r²SCAN gives a neutral vacant Cs site (site 2 of 2) in triclinic Cs2GeSe4 (P-1, triclinic) (28-atom host supercell, chemical potentials taken from the elemental phases) a defect formation energy of 3.95 eV. HSE06 predicts that a neutral P-on-Rh antisite (4-fold site) in tetragonal lanthanum rhodium phosphide LaRh2P2 (I4/mmm, tetragonal) (30-atom host supercell, chemical potentials taken from the elemental phases) (remark: doubtful: it includes the strain energy of another functional's geometry) has a defect formation energy of 1.99 eV.